{"formula": "alpha-Al₂O₃", "case": "La replacing Al adjacent to Ga replacing Al, charge +1, spin 1/2, about C1 symmetry, nucleus: O with 3 Al at 1.87 to 2.00 Å and 1 O at 2.13 Å, with the most spin", "xc": "DFT-HSE06", "principal ¹⁷O hyperfine value (smallest in size) [MHz]": 40.1, "principal ¹⁷O hyperfine value (middle in size) [MHz]": 40.3, "principal ¹⁷O hyperfine value (largest in size) [MHz]": -245, "core-polarization part of the isotropic ¹⁷O hyperfine coupling [MHz]": 80.3}
{"formula": "o-HfO₂", "sg": "Pca2₁, #29", "case": "O monovacancy adjacent to Y replacing Hf, charge +2, spin 1/2, on the O site with 3 Hf at a mean 2.10 Å, about C1 symmetry, nucleus: O with 3 Hf at 2.11 to 2.17 Å and 1 Y at 2.82 Å, 2.63 Å from the atom with the most spin", "xc": "DFT-HSE06", "remark": "the electron may be partly the host's own", "principal ¹⁷O hyperfine value (smallest in size) [MHz]": -2.37, "principal ¹⁷O hyperfine value (middle in size) [MHz]": -2.55, "principal ¹⁷O hyperfine value (largest in size) [MHz]": -19.2, "core-polarization part of the isotropic ¹⁷O hyperfine coupling [MHz]": 4.52}